1. trigonal Ti3VC2Ga2 (P3m1): MACE-MPA-0 (machine-learned potential) E_f -0.73 eV per atom
2. tetragonal Ti3Te2 (I4/mmm): r2SCAN+D3(BJ) average volume per atom 21.5 A^3/atom
3. Ga6NPSb4 (Pmm2): PET-OMat-S (machine-learned potential) E_f -0.09 eV per atom
4. monoclinic Li2Pb2Se3 (C2/m): r2SCAN meta-GGA E_f -0.96 eV per atom
5. tetragonal SrFePtP2 (I-4m2): LAK N(E) within ~0.2 eV of E_F 0.459 states/eV per atom
6. TiNbCN (P21/m): PET-OMat-S (machine-learned potential) E_f -1.07 eV per atom
7. NiPt3 (R-3m): HSE06 hybrid DFT (remark: doubtful) average volume per atom 14.5 A^3/atom
8. orthorhombic KAu2PSe4 (I222), at 6 GPa: r2SCAN meta-GGA average volume per atom 23.4 A^3/atom